First-principles data

Task: estimate the r²SCAN and r²SCAN+rVV10 result for wurtzite ZnTe.
Answer: static k value 10.0
As measured, ZnTe (zincblende, F-43m) has a static permittivity of 10.4.

Q: What does r²SCAN give for Lu2Ti2O7 (P21)?
A: The static k value is 28.6.

Task: estimate the r²SCAN and r²SCAN+rVV10 result for ordered In0.2Al0.8Sb (#44).
Answer: static k value 12.3

Task: estimate the r²SCAN result for SrBi3CuS6 (Pmc21).
Answer: static k value 76.3

Task: estimate the r²SCAN+U and HSE06 result for Mg14FeVO16 (magnesium iron vanadium oxide) (#47).
Answer: static k value 10.1

Task: estimate the r²SCAN and r²SCAN+rVV10 result for C6H6CuN5 (#59).
Answer: static k value 3.8

Task: estimate the r²SCAN+U and HSE06 result for double perovskite Ca2FeTaO6.
Answer: static k value 33.1
Measurements on Ca(Fe0.5Ta0.5)O3 (alloy, perovskite) find a static permittivity of 32 (ceramic, microwave frequency).

Q: What does r²SCAN give for CdSnF6 (cadmium tin fluoride) (#148)?
A: The static k value is 5.6.

Task: estimate the r²SCAN and HSE06 result for Mg4MnS5 (C2/m).
Answer: static k value 16.3

Task: estimate the r²SCAN+U and HSE06 result for NiAlS2 (I212121).
Answer: static k value 7.8

Q: What does r²SCAN give for B2 Ca3 S6 (#15)?
A: The static k value is 11.3.

Q: What does r²SCAN give for Li2Si2O5 (Ccc2)?
A: The static k value is 4.9.